OH-terminated amorphous SiO2 (4.1 OH nm⁻²), (tert-butyl)(dimethylamino)dimethylsilane adsorbed, supercell area of 1.45 nm²; r2SCAN+rVV10 (remark: one patch of a glass that a learned potential made; the slab has a lower form); supercell dipole moment change due to adsorption, positive when the positive end points to the vacuum: 0.21 e Å; zero-point energy correction to the adsorption energy: 0.06 eV; entropy of adsorption in the harmonic approximation at 250 °C and 1 bar: -217 J/(mol K)
pristine W(110), (cyclopentadienyl)tris(dimethylamido)hafnium adsorbed, supercell area of 1.13 nm²; r2SCAN+rVV10 (remark: crowded by its periodic images; the adsorbed molecule has a nearly broken bond); supercell dipole moment change due to adsorption, positive when the positive end points to the vacuum: 1.16 e Å; Δφ on adsorption: -1.85 eV; zero-point energy correction to the adsorption energy: -0.13 eV; entropy of adsorption in the harmonic approximation at 250 °C and 1 bar: -264 J/(mol K)
amorphous Si3N4 with 4.3×10¹⁴ cm⁻² NH2 and 4.3×10¹⁴ cm⁻² NH, H2 adsorbed on a full inhibitor layer of butanoic acid (bound by nPrCOOH + NH2* → C4H7O2* + NH3; 4.3 per nm²), supercell area of 1.16 nm²; r2SCAN+rVV10 (remark: one patch of a glass that a learned potential made; the slab has a lower form); supercell dipole moment change due to adsorption, positive when the positive end points to the vacuum: 0.05 e Å; zero-point energy correction to the adsorption energy: 0.05 eV; entropy of adsorption in the harmonic approximation at 250 °C and 1 bar: -71 J/(mol K)
pristine Mo(110), MoCl5 adsorbed, supercell area of 1.12 nm²; r2SCAN+rVV10 (remark: a lower, reacted state exists); supercell dipole moment change due to adsorption, positive when the positive end points to the vacuum: -0.53 e Å; Δφ on adsorption: 0.80 eV; zero-point energy correction to the adsorption energy: 0.01 eV; entropy of adsorption in the harmonic approximation at 250 °C and 1 bar: -188 J/(mol K)
TiN(111) with a full monolayer of O at the next-layer N lattice sites and 1/3 ML H bonded to O, trimethoxy(propyl)silane adsorbed, supercell area of 0.93 nm²; r2SCAN+rVV10 (remark: includes a surface proton's move); supercell dipole moment change due to adsorption, positive when the positive end points to the vacuum: 0.42 e Å; Δφ on adsorption: -0.83 eV; zero-point energy correction to the adsorption energy: 0.06 eV; entropy of adsorption in the harmonic approximation at 250 °C and 1 bar: -217 J/(mol K)
pristine Cu(111), trichloro(cyclopentadienyl)hafnium adsorbed, supercell area of 0.88 nm²; r2SCAN+rVV10; supercell dipole moment change due to adsorption, positive when the positive end points to the vacuum: 0.38 e Å; Δφ on adsorption: -0.77 eV; zero-point energy correction to the adsorption energy: 0.00 eV; entropy of adsorption in the harmonic approximation at 250 °C and 1 bar: -188 J/(mol K)
bare Ru(0001), CF3COOH adsorbed, 1.01 nm² cell; r2SCAN+rVV10; supercell dipole moment change due to adsorption, positive when the positive end points to the vacuum: -0.08 e Å; Δφ on adsorption: 0.12 eV; zero-point energy correction to the adsorption energy: -0.03 eV; entropy of adsorption in the harmonic approximation at 250 °C and 1 bar: -195 J/(mol K)
OH-terminated amorphous HfO2 (6.7 OH nm⁻²), H2O adsorbed on a full inhibitor layer of methanesulfonic acid (bound by MeSO3H + OH* → CH3SO3* + H2O; 4.2 per nm²), supercell area of 1.19 nm²; r2SCAN+rVV10 (remark: one patch of a glass that a learned potential made); supercell dipole moment change due to adsorption, positive when the positive end points to the vacuum: 0.00 e Å; zero-point energy correction to the adsorption energy: 0.11 eV; entropy of adsorption in the harmonic approximation at 250 °C and 1 bar: -154 J/(mol K)
a-Al2O3 (F coverage: 7.2 nm⁻²), HfCl4 adsorbed, supercell area of 1.11 nm²; r2SCAN+rVV10 (remark: includes a rearrangement of the surface; one patch of a glass that a learned potential made; the slab has a lower form); supercell dipole moment change due to adsorption, positive when the positive end points to the vacuum: -0.32 e Å; zero-point energy correction to the adsorption energy: 0.04 eV; entropy of adsorption in the harmonic approximation at 250 °C and 1 bar: -192 J/(mol K)
amorphous WO3 with 4.1 OH/nm² (model of the native oxide on W), MoO2Cl2 adsorbed, supercell area of 1.46 nm²; r2SCAN+rVV10 (remark: one patch of a glass that a learned potential made); supercell dipole moment change due to adsorption, positive when the positive end points to the vacuum: -0.28 e Å; zero-point energy correction to the adsorption energy: 0.02 eV; entropy of adsorption in the harmonic approximation at 250 °C and 1 bar: -171 J/(mol K)
hydroxylated ZrO2(-111) in the monoclinic phase, with 4.5 bridging OH/nm², MoO2Cl2 adsorbed, supercell area of 1.33 nm²; r2SCAN+rVV10 (remark: includes a rearrangement of the surface); supercell dipole moment change due to adsorption, positive when the positive end points to the vacuum: -0.50 e Å; zero-point energy correction to the adsorption energy: 0.02 eV; entropy of adsorption in the harmonic approximation at 250 °C and 1 bar: -192 J/(mol K)
pristine Co(0001), bis(ethylcyclopentadienyl)ruthenium adsorbed, supercell area of 0.84 nm²; r2SCAN+rVV10 (remark: a lower, reacted state exists; crowded by its periodic images); supercell dipole moment change due to adsorption, positive when the positive end points to the vacuum: 0.79 e Å; Δφ on adsorption: -1.69 eV; zero-point energy correction to the adsorption energy: -0.08 eV; entropy of adsorption in the harmonic approximation at 250 °C and 1 bar: -184 J/(mol K)
H-terminated Si(110) (one H per top-layer Si atom), SiCl4 adsorbed, supercell area of 1.25 nm²; r2SCAN+rVV10; supercell dipole moment change due to adsorption, positive when the positive end points to the vacuum: 0.03 e Å; zero-point energy correction to the adsorption energy: 0.01 eV; entropy of adsorption in the harmonic approximation at 250 °C and 1 bar: -145 J/(mol K)
wurtzite CoO(0001) with 5.7 bridging OH per nm² (a model of cobalt's native oxide), H2O adsorbed on a full inhibitor layer of aniline (bound by aniline + OH* → C6H6N* + H2O; 3.6 per nm²), 1.40 nm² cell; r2SCAN+rVV10 (remark: includes a rearrangement of the surface); supercell dipole moment change due to adsorption, positive when the positive end points to the vacuum: -0.08 e Å; zero-point energy correction to the adsorption energy: 0.11 eV; entropy of adsorption in the harmonic approximation at 250 °C and 1 bar: -164 J/(mol K)
amorphous MoO3 with 4.1 × 10¹⁴ OH/cm² (model of Mo native oxide), tris(acetylacetonato)ruthenium adsorbed, supercell area of 1.46 nm²; r2SCAN+rVV10 (remark: an electron probably moves on adsorption; one patch of a glass that a learned potential made; the adsorbed molecule is an ion); supercell dipole moment change due to adsorption, positive when the positive end points to the vacuum: 1.65 e Å; zero-point energy correction to the adsorption energy: 0.03 eV; entropy of adsorption in the harmonic approximation at 250 °C and 1 bar: -229 J/(mol K)
OH-terminated amorphous Ta2O5 (4.7 OH nm⁻²), MoO2Cl2 adsorbed, supercell area of 1.27 nm²; r2SCAN+rVV10 (remark: includes a surface proton's move; one patch of a glass that a learned potential made; the slab has a lower form); supercell dipole moment change due to adsorption, positive when the positive end points to the vacuum: -1.13 e Å; zero-point energy correction to the adsorption energy: 0.05 eV; entropy of adsorption in the harmonic approximation at 250 °C and 1 bar: -205 J/(mol K)